{"compound": "tetragonal BaAuGe₃", "space_group": "I4mm, no. 107", "method": "PBEsol", "remark": "without LO-TO splitting", "highest phonon wavenumber at q = 0 (without LO–TO splitting) [1/cm]": 202}
{"compound": "monoclinic Ag₂H₆N₂IBr", "space_group": "Pm, no. 6", "method": "PBEsol", "static relative permittivity": 7.1}